crystal	case	functional	calculated largest gap near E_F [eV]	calculated energy separation between the highest filled and lowest empty states [eV]
calcite-type FeBO₃	iron-site manganese (Mn_Fe), 1/8 substitution	AM05	0.245	0.000